{"compound": "dissociation SiH3CH3* → SiH2CH3* + H* on the mixed Ni/Si-terminated NiSi(111) surface precovered with 1.9 dmap per nm²", "system": "1.54 nm² cell, dmap: 1-dimethylamino-2-propoxide", "method": "harmonic transition-state theory on RPBE//rev-vdW-DF2", "remark": "an adsorbed state may be short-lived; the layer has a lower arrangement that the search missed; the saddle has no imaginary mode on a rigid slab; the barrier may be too low, as DFT didn't follow the whole path; the reactant is unbound in this method, so this means little", "log10 of the forward rate constant in s⁻¹ (200 °C)": 9.0, "log10 of the forward rate constant in s⁻¹ (300 °C)": 9.3, "log10 of the forward rate constant in s⁻¹ (400 °C)": 9.5}
{"compound": "reaction SiI* + H* → HI* + Si* on Si/Ti-terminated Ti5Si3(0001)", "method": "harmonic transition-state theory on r2SCAN+rVV10//rev-vdW-DF2", "remark": "the same calculation in rev-vdW-DF2 missed its lab check on barriers; run without spin, with rev-vdW-DF2's change with spin added; the program warned about an electronic state; a much lower path may exist; the path's real top is probably higher; only an estimate, as no saddle converged", "log10 of the forward rate constant in s⁻¹ (200 °C, per site at unit coverages)": -15.0, "log10 of the forward rate constant in s⁻¹ (300 °C, per site at unit coverages)": -9.8, "log10 of the forward rate constant in s⁻¹ (400 °C, per site at unit coverages)": -6.2, "log10 of the backward rate constant in s⁻¹ (300 °C, per site at unit coverages)": 8.8}
{"compound": "N2H4* + F* → NH2NH* + HF* on Mo(321) (10.8 F/nm² precoverage)", "system": "1.11 nm² cell", "method": "harmonic transition-state theory on rev-vdW-DF2", "remark": "this method missed its lab check on clean surfaces' barriers; the layer rearranges into a higher form than its reference, and a lower one may exist", "log10 of the forward rate constant in s⁻¹ (200 °C, per site at unit coverages)": 3.7, "log10 of the forward rate constant in s⁻¹ (300 °C, per site at unit coverages)": 5.3, "log10 of the forward rate constant in s⁻¹ (400 °C, per site at unit coverages)": 6.3}
{"compound": "the reaction Si2H6* + I* → SiH3SiH2* + HI* on Si-terminated tetragonal MoSi2(112) precovered with 5.6 I per nm²", "system": "1.24 nm² cell", "method": "harmonic transition-state theory on RPBE//rev-vdW-DF2", "remark": "the surface itself rearranges; the layer rearranges into a higher form than its reference, and a lower one may exist; the search may have missed a lower arrangement of the layer", "log10 of the forward rate constant in s⁻¹ (200 °C, per site at unit coverages)": -8.3, "log10 of the forward rate constant in s⁻¹ (300 °C, per site at unit coverages)": -4.8, "log10 of the forward rate constant in s⁻¹ (400 °C, per site at unit coverages)": -2.3, "log10 of the backward rate constant in s⁻¹ (300 °C, per site at unit coverages)": -1.1}